crystal & space group & system & functional & remark & energy of formation [eV] \\
\hline
Sc4BiAs2 & P21/m & neutral Sc vacancy (3-fold site), 28-atom cell, from the pure elements & r²SCAN+D3(BJ) & - & 2.53 \\
AgCu8In3 & P3m1 & neutral Cu vacancy (site 4 of 4), 36-atom cell, from the pure elements & HSE06 & doubtful: it includes the strain energy of another functional's geometry & 0.78 \\